DFT results

At the r2SCAN level, As-substituted Si3Ge (P-4m2, 12.5% of the Ge sublattice, dopant concentration 1.5×10²¹ cm⁻³) (ordered alloy, periodic array of neutral dopants, at the undoped r2SCAN lattice) (remark: not checked against measurements; rough, as the carriers share unlike valleys) shows a ⟨Δa/a⟩ expected on full cell relaxation of -0.105 %, a c-axis strain ε_c for an unconstrained cell of 0.008 %, a stress-free strain perpendicular to c of -0.162 %, a lattice strain Δa/a_0 normalised by the number of dopant atoms per unit volume of -0.70 Å³ and a computed band gap change due to dopant-induced lattice strain alone of -0.016 eV.
At the ωB97M-V//r2SCAN+rVV10 with a CCSD(T) cluster correction level, the etch step (*O)2SiF2 + HF(g) + H2O(g) → (*O)SiF3 + *OH + H2O(g) (HF breaking the Si-O back bond, with H2O as the proton's relay; once the site has reacted with 1 HF) on hydroxylated α-cristobalite SiO2(101) with 4.9 single silanols per nm² (1.63 nm² cell) (remark: not checked against measurements) shows a coadsorption energy of the two molecules before reaction (negative = bound) of -1.09 eV, a ΔE_r from isolated reactants to desorbed products of -0.30 eV, an energy of the adsorbed products relative to the separated reactants, before desorption of -0.89 eV and a ΔE_des of the gaseous product of 0.59 eV.
According to a mean-field microkinetic model on rev-vdW-DF2 (worse than guessing on published processes), thermal ALD of Mo on Mo(110) using MoO2(acac)2 followed by Zn(C2H5)2 (doses: 10 Pa for 2 s then 100 Pa for 10 s, with 5 s purges, acac: acetylacetonate) (remark: this model missed its lab check; the model has no sink for the precursor's carbon, so any that stays limits growth; no growth of Mo, with solid C favoured; that may be false, as this functional puts deposition too far uphill) has a net growth per cycle of molybdenum at a deposition temperature of 200 °C of 0.00 atoms/nm², a net growth per cycle of molybdenum at a deposition temperature of 300 °C of 0.00 atoms/nm² and a net growth per cycle of molybdenum at a deposition temperature of 400 °C of 0.00 atoms/nm².
According to r2SCAN, (010) cleavage of orthorhombic Si2 Ti1 (space group Fddd, orthorhombic) (C54 structure, axes b < a < c, cut between atomic planes 1.20 Å apart, with Ti and Si outermost on both sides) has an unrelaxed separation energy at an opening displacement of 1.4 Å of 3.457 J m⁻², an unrelaxed separation energy at an opening displacement of 1.9 Å of 3.991 J m⁻², an unrelaxed separation energy at an opening displacement of 2.6 Å of 4.336 J m⁻², an unrelaxed separation energy at an opening displacement of 3.6 Å of 4.513 J m⁻² and an unrelaxed cleavage energy at full separation of 4.584 J m⁻².
At the HSE06 level, monoclinic (P21/c) ZrO2 with Sn on 6.25% of the cation sites and uncompensated vacancies on 3.12% of the O sites (stress-free, one quasi-random Zr30Sn2O62 cell) (remark: not checked against measurements) shows a computed bandgap energy (counting any defect levels) of 3.4 eV.
At the B3LYP-D4/C-PCM level, the first transition state in the aqueous cleavage of the Si-Si bond of Si(OH)F-Si on an edge of a ten-atom cage cut from silicon and capped with H, as on a (100) face (a cluster model of silicon) by HF (3 further explicit waters, etchant at 1 mol/L, associative path; at this point: Si-F forms and 2 H transfers) shows a d(Si–Si) for the bond to the leaving group of 2.350 Å, an absolute value of the imaginary frequency of 151 cm⁻¹, a r(Si–F, forming) of 2.269 Å and an angle between the incoming and leaving groups at the reaction center of 85 degrees.
At the one-shot HSE06 on r2SCAN+rVV10 orbitals and geometries level, a free-standing (111) film of 8 cation layers cut from polar orthorhombic (Pca21) HfO2 (polar axis c, in-plane lattice relaxed, with areas as cut, bare) (remark: not checked against measurements; includes the effect of the field from its faces' net charge) shows a surface excess energy per unit area relative to the parent crystal, averaged over both sides of 1.445 J m⁻² and an energy above the bulk monoclinic (P21/c) polymorph of 325.0 meV per cation.
At the ωB97M-V without VV10//ωB97X-D3(BJ) level, gaseous ZrCl2(OEt) (name: dichloro(ethoxo)zirconium) shows a dipole moment of 3.59 D.
According to RPBE on rescaled rev-vdW-DF2 geometries, interstitial hydrogen beneath the stepped Ru(10-15) surface (1.0 H atoms/nm², most stable site 2.15 to 4.3 Å deep) (remark: the same calculation in rev-vdW-DF2 missed its lab check on pure metals) has a hydrogen absorption energy E_abs referenced to gas-phase 1/2 H2 (negative values are exothermic) of 0.45 eV and an energy referenced to hydrogen adsorbed on the surface of 0.98 eV.
According to PBEsol + defect scattering theory, monoclinic Al8 Mo3 (space group C2/m, monoclinic) (cell with β = 101°) (remark: not checked against measurements; this defect holds the excess only above a site fraction of about 2e-11 at 400 °C; only the initial slope, as a whole at.% may add far less; may not be converged with the cell's size) has a residual resistivity per at.% of excess Al (dilute limit, with Al on Mo's site as the compensating defect, at the 4i Mo site) of 3540 μΩ cm.
According to ωB97M-V/SMD//B3LYP-D4, the aqueous cleavage of the Ge-H bond of GeH(SiH3)F-H (a cluster model of SiGe) by OH⁻ (3 further explicit waters, etchant at 1 mol/L, associative path) (remark: this method missed its lab check; the change with temperature is unreliable; ωB97M-V's barriers for Ge and SiGe are far above those from measured etch rates) has a ΔG‡ at 80 °C (maximum rise in G from the reactants or any prior minimum) of 99.2 kJ/mol and a base-10 logarithm of the per-bond Eyring rate in s⁻¹ at 80 °C and an etchant concentration of 1 mol L⁻¹ of -1.8.
According to rev-vdW-DF2, solid Zn(tmeda)(C3H9SeSi)2 (C3H9SeSi has SMILES C[Si](C)(C)[Se-]) (molecular crystal, space group P21/c, 4 formula units per primitive cell, an ordered model of a disordered crystal) has a mean Zn–Se bond distance of 2.403 Å, a mean Zn–N bond distance of 2.177 Å, a shortest intermolecular d(H···H) of 2.28 Å, a nearest Se–H distance between neighboring molecules of 2.91 Å and a nearest C–H distance between neighboring molecules of 2.88 Å.
According to r2SCAN, a Ga atom (bonded to 5 O; 3.54 Å from the defect) at interstitial H (charge -1; as H on metal; nearest metals Ga at 1.6 Å, In at 2.2 Å, Zn at 2.5 Å, In at 3.4 Å and Ga at 3.5 Å) in amorphous oxide with a metal composition of In:Ga:Zn = 1:1:4 (remark: such values missed their lab check; a learned potential made the glass; usually not the lowest form at this charge; includes a lasting rearrangement of the glass) has a ⁷¹Ga quadrupolar coupling constant C_Q of 15.2 MHz and a η_Q of 0.55.
At the HSE06 level, near-interfacial nitrogen vacancy in the Si3N4/Si(111) system (2.9 Å into the amorphous Si3N4 from interface 2, at a site bonded to 3 Si) (remark: one site in one model; includes a wider rearrangement of the stack; this method missed its lab check) shows an E(+1/-1) − E_V, with E_V of Si of 0.16 eV, a (+1/-1) charge transition level below the CBM of Si of 0.96 eV, a +1/-1 trap level above the valence band edge of amorphous Si3N4 of 1.49 eV and a CTL (+1/-1) depth below the a-Si3N4 CBM of 2.95 eV.
At the r2SCAN level, an In atom (bonded to 5 O; 2.83 Å from the defect) at interstitial H (charge +1; as a hydroxyl; nearest metals In at 2.6 Å, In at 2.7 Å, Ga at 2.8 Å, In at 2.8 Å and Ga at 2.9 Å) in amorphous indium-gallium oxide (1:1 In:Ga) (remark: such values missed their lab check, which had only other elements; a learned potential made the glass) shows a ¹¹⁵In quadrupolar coupling constant C_Q of 288 MHz and a η_Q of 0.20.
At the PBEsol level, interstitial F at the Σ5 (310)[001] symmetric tilt grain boundary in θ-CuAl2 (one solute atom per 0.91 nm²) (remark: not checked against measurements) shows a Rice-Wang change in cleavage work per impurity atom (negative when embrittling), impurity at its minimum-energy site on either cleaved surface of -1.57 eV.
According to HSE06 on r2SCAN geometries, a Zn atom (bonded to 5 O; 3.25 Å from the defect) at interstitial H (charge -1; as H on metal; nearest metals Ga at 1.6 Å, In at 2.1 Å, In at 2.7 Å, Zn at 3.3 Å and In at 3.4 Å) in InGaZnO4 (amorphous) (remark: such values missed their lab check; a learned potential made the glass; usually not the lowest form at this charge) has a zinc-67 quadrupolar coupling C_Q of 13.3 MHz.
According to HSE06, interstitial manganese in Ga1 N1 has a nearest-neighbour Mn–N distance, charge state +2 of 2.01 Å and a nearest-neighbour Mn–N distance, charge state +1 of 1.92 Å.
At the r2SCAN on r2SCAN+rVV10 geometries level, the reaction Si-C + HF → Si-F + H-C of one molecule with one Si-C bond in OSG (SiCOH) with a Si-CH2-Si to Si-O-Si ratio of 1:3 (Si32C16O48H32 cell) (at one 1.87 Å bond picked for a low product, with the attacked Si bonded to 2 O and 2 C, and the leaving C to 2 H and 2 Si at angles of 107°, 111° and 116° to the bond) (remark: barely checked against measurements; the glass is a bond-switching model; probably about 0.2 eV too low, to judge by coupled cluster on molecules) shows a relative TS energy ΔE_TS (w.r.t. the gas-phase reactant and guest-free glass) of 1.35 eV and a barrier to reaction from the molecule's energetically most favourable state beside the bond of 1.76 eV.
At the r2SCAN + Boltzmann transport with a constant relaxation time level, Heusler Cu2ZrAl (r2SCAN structure) (remark: this method missed its lab check on Hall coefficients for a constant mean free path) shows a low-field Hall coefficient R_0 at T = 295 K of -2.24 ×10⁻¹⁰ m³/C.
At the r2SCAN level, interstitial nitrogen in 4H-SiC (4H polytype, charge +1, on the C site with 4 Si at 1.88 to 1.90 Å) (remark: such values missed their lab check) shows an initial-state chemical shift of the C 1s binding energy with respect to the defect-free host, averaged over 2 atoms located 3.7 Å from the center of the defect of 0.49 eV.
At the rev-vdW-DF2 level, the cyclic adsorbate cyclo[C(CH3)CH2CH2CH2CH2] on a Rh(211) slab shows a net Bader charge of the adsorbate of 0.03 e, a work function shift on adsorption at 1 adsorbate per 1.07 nm² of -0.97 eV and a top harmonic vibrational frequency of the adsorbed species of 3003 cm⁻¹.
According to PBEsol ΔSCF on HSE06 geometries, an O atom (bonded to 1 W at 1.74 Å and 1 Ga at 2.01 Å with an angle of 140°; bonded to the added W; 6.1 Å into the amorphous InGaZnO4 from the interface) at W on Ga's site with added H (charge +4; 5.9 Å into the amorphous InGaZnO4 from the interface) in a stack of model 2 of the amorphous SiO2/amorphous InGaZnO4 heterostructure (remark: atoms' shifts narrowly missed their lab check; one small model of the interface; includes a wider rearrangement of the stack) has an O 1s core-level shift with respect to the mean binding energy in the interior of a-InGaZnO4 without the defect of 1.12 eV, an O 1s initial-state shift with respect to the average binding energy in the interior of the amorphous InGaZnO4 without the defect of 1.19 eV and an O 1s final-state shift, referenced to the mean peak position in the interior of the pristine amorphous InGaZnO4 of -0.07 eV.
According to r2SCAN+rVV10, the monoclinic Hf0.5Zr0.5O2 (P21/c) (-111) surface (bare, lowest termination found) (remark: not checked against measurements) has a surface energy of 1.43 J/m².
According to rev-vdW-DF2, the surface reaction N(CH3)2* + O* ⟶ CH3NCH2* + OH* on the Cu(111) slab (remark: not checked against measurements) has an energy change of the surface reaction, each species adsorbed on its own of -0.38 eV.
At the ωB97M-V/SMD//B3LYP-D4 level, the intermediate in the aqueous oxidation of the Si-Ge bond of SiH(GeH3)2-GeH3 (a cluster model of SiGe) by peracetic acid (3 further explicit waters, etchant at 1 mol/L, multistep oxidation; at this point: adduct) shows a Wiberg bond index of the Si–Ge bond to the leaving group of 0.96, a net atomic charge of the silicon centre from intrinsic atomic orbitals of 0.39 e, an IAO-derived partial atomic charge on the Ge being displaced of 0.20 e and a Wiberg bond index of the newly formed Si–O bond of 0.28.
At the LAK on r2SCAN geometries level, an O atom (bonded to 2 Ga and 1 Zn at 1.84 to 2.02 Å) in amorphous oxide with a metal composition of In:Ga:Zn = 3:1:2 (defect-free, quenched sample 6) (remark: such values missed their lab check; a learned potential made the glass) shows a nuclear quadrupole coupling constant C_Q of ¹⁷O of -2.88 MHz.
At the transition-state theory with Eckart tunneling on r2SCAN-D4//ωB97X-D3(BJ) level, the gas-phase ligand exchange WOCl4 + AlH(CH3)2 → WH(O)Cl3 + Al(CH3)2Cl (remark: not checked against measurements; in ωB97M-V at 300 °C it's limited by collisions, so only an upper bound; one step's saddle wasn't found in DFT; overstated, as the saddle lies below the reactants) shows a log10(k_∞/cm³ molecule⁻¹ s⁻¹) at 100 °C of -9.5, a log10(k_∞/cm³ molecule⁻¹ s⁻¹) at 200 °C of -9.5, a log10(k_∞/cm³ molecule⁻¹ s⁻¹) at 300 °C of -9.4 and a log10(k_∞/cm³ molecule⁻¹ s⁻¹) at 400 °C of -9.4.
According to PBE0-D3(BJ) on r2SCAN+rVV10 geometries, the reaction Si-O + H2O → Si-OH + H-O of one molecule with one Si-O bond in amorphous Si2N2O (at one 1.64 Å bond picked as typical, with the attacked Si bonded to 1 O and 3 N, and the leaving O to 2 Si at an angle of 128° to the bond) (remark: barely checked against measurements; a learned potential made the glass; probably about 0.2 eV too low, to judge by coupled cluster on molecules; the attacked bond doesn't fully break) has a relative TS energy ΔE_TS (w.r.t. the gas-phase reactant and guest-free glass) of 2.43 eV and a barrier to reaction from the molecule's energetically most favourable state beside the bond of 2.54 eV.
According to r2SCAN-D4//ωB97X-D3(BJ), the gas-phase dissociative electron attachment e⁻ + V(O)Me3 → V(O)Me2 + CH3⁻ (remark: not checked against measurements) has a thermochemical reaction threshold ΔE(0 K) of 2.63 eV.
At the ωB97X-D3(BJ) level, gaseous Si(OH) (name: hydroxosilicon) shows a distance between Si and O of 1.652 Å.
According to PBEsol on r2SCAN geometries, slip by 1/6[11-2] on the (111) plane in cubic Ir (space group Fm-3m, cubic) (under 2% compressive biaxial strain in the plane) (remark: not checked against measurements) has an unstable stacking-fault energy, relaxed only along the normal of 716 mJ/m² and a GSFE at full slip (normal relaxation only) of 403 mJ/m².